First-principles data

Mg₃Mn₅O₄(BO₃)₄ (space group P1) was studied in r²SCAN (remark: the magnetic order is undecided), where its total magnetic moment per atom equals 0.18 μ_B/atom.

Within r²SCAN, the full-Heusler Co₂TiGe(111) surface is found to have a surface energy σ of 2.54 J/m^2.

Cr₄SiS₈ (space group F-43m) was studied in r²SCAN, where its ΔE_f equals -0.94 eV/atom.

The (10-14) surface of CeNi(BO3)2 (space group R-3) was studied in r²SCAN+U, where its surface energy σ equals 0.79 J/m^2.

Within ensemble Monte Carlo (on r²SCAN's valleys corrected by HSE06), CaGa₂Sb₂O₇ (space group R32) (remark: with couplings borrowed from higher states, still rising where the simulation ends) is found to have a peak electron drift velocity of 0.58 10⁷ cm/s.

Within r²SCAN, the (011) surface of MoMn3B4 (space group Pm) is found to have a surface energy σ of 2.85 J/m^2.

Within r²SCAN, Hf₃SnO₈ (space group P1) is found to have a volume per atom of 11.7 A^3/atom.

CaSb₃O₆ (space group R-3) was studied in r²SCAN+rVV10 (remark: only of the mean ε), where its transparency bandwidth above the lowest plasmon energy equals 0.00 eV.

Within the Boltzmann equation for a metal (r²SCAN, scaled by Ziman's formula, with PBEsol's spin-orbit correction), Sc4Bi3Te (space group Pmm2) (spin-orbit: if heavy) is found to have a ρ_ph(77 K) from Ziman's formula (r2SCAN, with any SOC correction) of 4.00 μΩ cm.

Ca₆Au (space group P2₁/m) was studied in r²SCAN, where its ΔE_f equals -0.27 eV/atom.

K₆PbSe₄ (space group P6₃mc) was studied in at 0 K, r²SCAN+rVV10, where its largest linear electro-optic coefficient at constant strain equals 1.94 pm/V, its clamped Pockels figure of merit n³r maximised over direction equals 15.4 pm/V and its maximum ratio of clamped n³r to the dielectric constant in the field direction equals 1.86 pm/V.

the HfZrC(201) surface (space group C2/m) was studied in r²SCAN, where its surface energy σ equals 1.98 J/m^2.

Within r²SCAN, Reuss's bound at 300 K, MgTe (space group F-43m) is found to have a r2SCAN Reuss-averaged bulk modulus at room temperature of 36.6 GPa.

Within r²SCAN+DMFT at 600 K with a fixed double counting, ZrMnSi (space group Pnma) (double counting: fixed, kelvin: 600) is found to have a magnetic-ion contribution to the states at the poorer edge of the DMFT gap (0 if there is no gap or a wide band sets it) of 0.00 %.

Within r²SCAN, Hg2SnS4 (space group I-42m) is found to have an ε_∞ (r2SCAN) of 6.88.

chalcopyrite MgSnAs₂ (temperature: 300, mass of: Mg, mass: 112.4) was studied in Boltzmann equation in r²SCAN, with Mg's mass set to 112.4, where its directionally averaged κ_L at room temperature from the r2SCAN phonon BTE with one element's mass altered equals 12.35 W/m·K, its lattice thermal conductivity along the most conductive direction at room temperature (BTE, r2SCAN, atomic mass of one element changed) equals 12.99 W/m·K, its smallest principal component of the lattice thermal conductivity tensor at room temperature from the Boltzmann transport equation with r²SCAN and a modified mass for one element equals 12.03 W/m·K, its r2SCAN-BTE phonon thermal conductivity anisotropy factor (highest/lowest direction) at room temperature after changing the atomic mass of one element equals 1.08, its κ_lat (avg., isotopically pure, 300 K, r2SCAN-BTE, mass of one element modified) equals 12.71 W/m·K and its mean phonon Γ/ω at room temperature (r2SCAN BTE, atomic mass of one species altered) equals 0.97 %.

Within r²SCAN, the SrNi₂F₆(10-11) surface (space group P-31m) is found to have an ionization potential (IP) of 6.20 eV.

Within r²SCAN, CaCoN (space group P42/mmc) (remark: without scattering by spins) is found to have an aa component of the lattice thermal conductivity tensor at room temperature (BTE with r2SCAN force constants) of 29.17 W/m·K, a lattice thermal conductivity along the b axis at room temperature (BTE, r2SCAN) of 29.17 W/m·K, a κ_L along c at room temperature (r2SCAN-BTE) of 7.48 W/m·K, an isotopically pure average lattice thermal conductivity at room temperature (r2SCAN, BTE) of 22.24 W/m·K and a r2SCAN Boltzmann-transport lattice thermal conductivity κ_l along the best-conducting direction at room temperature of 29.17 W/m·K.

Sr₂Pt₃ (space group Cmce) was studied in r²SCAN, where its theoretical bandgap equals 0.00 eV.

Within r²SCAN, Hg₂ZnTe₃ (space group Cc) is found to have a ΔE_f of -0.32 eV/atom.

Sm₂Pt₃Ga₅ (space group Ibam) was studied in r²SCAN, where its ΔE_f equals -1.00 eV/atom.

orthorhombic stannous tungstate was studied in evGW0, where its theoretical bandgap equals 2.80 eV. In experiments on SnWO4 (Pnna), the band gap is 1.7 eV (α, approximate).

Sr4(CN2)N2 (space group Pnma) (temperature: 300) was studied in HSE06, where its κ_L,c (300 K, BTE, HSE06) equals 0.71 W/m·K.

Within HSE06, Cu₂CdSiTe₂S₂ (space group C2) is found to have a highest principal lattice thermal conductivity at room temperature from the Peierls–Boltzmann equation with the HSE06 hybrid functional of 3.65 W/m·K.